Calculated properties

When Zr3Se (P42/n) is calculated with r2SCAN, the electrons per atom (filled shells, Zr 4d) is 3.2, the band centre from the Fermi level (filled shells, Zr 4d) is -1.72 eV, the electrons per atom (filled shells, Se 4p) is 4.3 and the band centre from the Fermi level (filled shells, Se 4p) is -5.84 eV.
We ran r2SCAN on Mn3Zn7 (C2/m, No. 12) and found that its electrons per atom (filled shells, Mn 3d) is 5.8, its band centre from the Fermi level (filled shells, Mn 3d) is -2.90 eV, its electrons per atom (filled shells, Zn 3d) is 10 and its band centre from the Fermi level (filled shells, Zn 3d) is -7.70 eV.
We ran r2SCAN on Ag5Ga2Al2 (C2/m) and found that its electrons per atom (filled shells, Ag 4d) is 9.8, its band centre from the Fermi level (filled shells, Ag 4d) is -5.36 eV, its electrons per atom (filled shells, Ga 4s) is 1.2, its band centre from the Fermi level (filled shells, Ga 4s) is -6.25 eV, its electrons per atom (filled shells, Ga 4p) is 2.3 and its band centre from the Fermi level (filled shells, Ga 4p) is -4.10 eV.
When BiGaSe5Sr2 (Cmc2_1, No. 36) is calculated with r2SCAN+rVV10, the electrons per atom (filled shells, Se 4p) is 4.9 and the band centre from the valence band top (filled shells, Se 4p) is -1.99 eV.